TaBiPb₂O₆ [P4/mmm] by AM05 (remark: doubtful: it includes the strain energy of another functional's geometry) -> formation enthalpy -1.45 eV/atom
PtZrSi [F4̄3m] by optB88-vdW -> formation enthalpy -1.01 eV/atom
CoSi [P6₃/mmc], input structure: wurtzite (B4) by PBEsol -> formation enthalpy 0.07 eV/atom; vs measured: CoSi (P213): formation enthalpy = -100 kJ/mol (298 K)
ordered Ba₀.₅Sr₀.₅TaO₃ [P4/mmm] by r2SCAN -> formation enthalpy -3.13 eV/atom
SnTiS₄, 2D sheet by MACE-MPA-0 (machine-learned potential) -> formation enthalpy -0.76 eV/atom
Al₄AgNi₂Co [Pmmm] by PBEsol -> formation enthalpy -0.46 eV/atom
TiAl₂BaO₆ [P4/mmm] by r2SCAN -> formation enthalpy -2.87 eV/atom
GeSb₂Te₄ [R3m] by r2SCAN (remark: doubtful: it includes the strain energy of another functional's geometry) -> formation enthalpy -0.09 eV/atom; vs measured: GeSb2Te4 (phase not stated): formation enthalpy = -92 kJ/mol
Sr₂GeTiO₆ [P3̄m1] by r²SCAN+rVV10 (remark: doubtful: it includes the strain energy of another functional's geometry) -> formation enthalpy -2.82 eV/atom
FeNbSb [F4̄3m] by PBEsol -> formation enthalpy -0.33 eV/atom
ordered In₀.₅Ga₀.₅AlO₃ [R3] by PW91 (remark: doubtful: it includes the strain energy of another functional's geometry) -> formation enthalpy -2.34 eV/atom
Co₈Mo₃Ti [P4̄m2] by PBEsol -> formation enthalpy -0.08 eV/atom